Simulation summary

When a Sb atom (bonded to 3 N, and to 2 Cu of the surface) of intact adsorbed Sb(NMe2)3 on bare Cu(111) surface (coverage 1.14 per nm²) is calculated with RPBE ΔSCF on r²SCAN+rVV10 geometries (remark: not checked against measurements), the core-level Sb 3d5/2 binding-energy shift (relative to Sb bonded to 3 N in gaseous Sb(NMe2)3, after adding the adsorbate-free surface's work function) is -2.02 eV.